WC predicts that Y2InCu (P4/mmm, No. 123) (remark: doubtful: it includes the strain energy of another functional's geometry) has a mixing energy relative to YCu and YIn in the Pm-3m structure of 68.80 meV atom⁻¹.